Calculated properties

| crystal | space group | case | method | remark | result |
|---|---|---|---|---|---|
| MoRh7 | Fm-3m | - | DFT-PBEsol | - | near-Fermi-level density of states (DOS, window half-width ≈ 0.4 eV) 1.123 states/eV per atom |
| Pd2NiTe6 | P-31m | - | AM05 | - | volume 23.7 Å^3/atom |
| BaSrMnO4 | I4mm | La substituting for Sr, 1 in 4 | DFT-PBEsol | doubtful: the moment doesn't fit the electron count, so bands are partly filled on this k-mesh | total spin moment per cell 0.778 Bohr magnetons; largest on-site spin moment 2.724 Bohr magnetons |
| HfZrS2Se2 | Pm | two-dimensional crystal, thickness 1 layer | GLLB-SC | doubtful | average electron effective mass 0.48 m0 |
| (001) Au4Ag3Sn2 surface | C2/m | film thickness 17.1 Å | DFT-r2SCAN | - | near-Fermi-level density of states (DOS, window half-width ≈ 0.2 eV) 0.276 states/eV per atom |
| RbLiH2Br4 | I222 | - | TASK | doubtful | average electron effective mass 2.35 m0 |
| (001) Ni3Ge4 surface | C2/m | film thickness 9.3 Å | DFT-HSE06 | - | WF 4.49 eV |
| SrI2 | R-3m | - | r²SCAN+D3(BJ) | - | harmonic mean of the directional hole effective masses 0.797 m0 |
| (100) FrGaP surface | Immm | film thickness 3.9 Å | DFT-HSE06 | - | E_vac − E_CBM 1.70 eV |
| (010) TiW surface | Cmme | film thickness 9.1 Å | TASK | - | calculated energy gap 0.00 eV |
| K2HfH2F4 | Amm2 | - | DFT-PBEsol | - | polycrystalline shear modulus in the Voigt-Reuss-Hill approximation 29.89 GPa; Young's modulus (Voigt–Reuss–Hill average) 75.89 GPa; largest normal-mode wavenumber at the simulation cell's Brillouin-zone center 1252 cm^-1; Poisson's ratio (Hill) 0.269; polycrystalline longitudinal sound velocity 4.444 km/s; vt (polycrystal) 2.496 km/s |
| Cu2CdGeS3Se | Cm | (010) surface, 3.9 Å film | r²SCAN+rVV10 | - | E_vac − E_CBM 4.05 eV |
| (10-11) In3Se2 surface | R-3m | film thickness 3.5 Å | DFT-r2SCAN | - | average nearest-neighbour interatomic distance 2.713 Å; film thickness (nucleus to nucleus) 1.685 Å; minimum distance between any two atoms 2.708 Å |
| MgHg3Se2Te2 | Cmm2 | arsenic substitutional on selenium, on 1 of 8 sublattice sites | MACE-MPA-0 (machine-learned potential) | - | ΔE_sub 1.04 eV |
| Ti3Pt3GeSi2 | Imm2 | neutral titanium vacancy defect (site 2 of 2), vs. pure elements, 36 atoms/cell | DFT-r2SCAN | - | E_form 4.66 eV |
| NaInSb | P1 | tin substitutional on antimony (8-fold site), on 1 of 12 sublattice sites | DFT-r2SCAN | - | unit-cell parameter a 4.520 Å; unit-cell edge length b 5.952 Å; lattice constant c 7.585 Å; average distance from the impurity site to the 8 nearest atoms 3.123 Å; per-atom volume change ΔV/V0 -0.468 % |
| CaO3 | Aea2 | - | DFT-PBEsol | - | average electron effective mass 1.41 m0 |
| LaIr2GeP | P4/nmm | neutral phosphorus vacancy defect, 30-atom supercell | DFT-HSE06 | - | near-Fermi-level density of states (DOS, window half-width ≈ 0.4 eV) 0.380 states/eV per atom |
| PtNb2Se6 | C2/m | - | rVV10 | - | lowest zone-centre optic mode frequency (negative when imaginary) 50.96 cm^-1 |
| (11-20) YGaGe surface | P3m1 | film thickness 6.2 Å | r²SCAN+D3(BJ)-ATM | doubtful: the cell's symmetry or starting geometry may have kept it from a lower structure | WF 4.18 eV |
| Zr2Al3 | Fdd2 | - | N12 | - | near-Fermi-level density of states (DOS, window half-width ≈ 0.2 eV) 0.577 states/eV per atom |
| CuC2N3 | Cmcm | iridium substitutional on copper, on 1 of 6 sublattice sites | rVV10 | - | total spin moment per cell 1.994 Bohr magnetons; largest on-site spin moment 0.838 Bohr magnetons |
| Ge7Si3C4 | Cm | neutral Ge interstitial, 42-atom cell, from the pure elements | DFT (LDA) | doubtful: it includes the strain energy of another functional's geometry | E_form 1.49 eV |
| GeSiO4 | Pmmm | neutral oxygen vacancy defect (next to 3 Si), 48-atom supercell | DFT-HSE06 | - | calculated largest eigenvalue gap in the neighborhood of the Fermi level 3.251 eV; calculated electronic gap between occupied and empty levels 3.251 eV |